Simulation summary

AuSbTe2 (Cmmm), Bi at the Te position, 1 out of 16 by HSE06 (remark: doubtful) -> substitution energy 0.04 eV
ThSiSe (I4/mmm), Ni at the Si position, 1 out of 10 by r2SCAN (remark: doubtful) -> substitution energy 0.83 eV
beta-K2SO4-type Ba2SiO4, Ca at the Ba position (7-fold site), 1 out of 8 by r2SCAN -> substitution energy 0.06 eV
Mg2Au9Ag (P4/mmm), Pb at the Mg position, 1 out of 4 by r²SCAN+rVV10 -> substitution energy 2.21 eV
ZnAl2GeN4 (I-42m), Ag substituting for Zn, 1 in 5 by HSE06 -> substitution energy 4.14 eV
delta-Al3Ni2 (P-3m1), Ag substituting for Ni, 1 in 12 by MACE-MPA-0 (machine-learned potential) -> substitution energy 1.77 eV
AgCu2I4 (I-4), Br substituting for I, 1 in 20 by PET-OMat-S (machine-learned potential) -> substitution energy -0.24 eV
Cd4SSe3 (Pmm2), Cl at the S position, 1 out of 4 by vdW-DF2 (remark: doubtful: it includes the strain energy of another functional's geometry) -> substitution energy -0.25 eV
BaIn2O4 (P21/m), Ga substituting for In (site 1 of 2), 1 in 8 by SOGGA (remark: doubtful: it includes the strain energy of another functional's geometry) -> substitution energy -0.28 eV
SrZnBiF (P4/nmm), Sn at the Bi position, 1 out of 8 by r2SCAN -> substitution energy 0.20 eV
V2HfTa2C5 (R3m), N at the C position (next to 3 Hf and 3 Ta), 1 out of 20 by LDA (remark: doubtful: it includes the strain energy of another functional's geometry) -> substitution energy -2.02 eV
Zr5P2Se4 (C2/m), Sc at the Zr position (site 1 of 3), 1 out of 15 by r²SCAN+D3(BJ) -> substitution energy -0.65 eV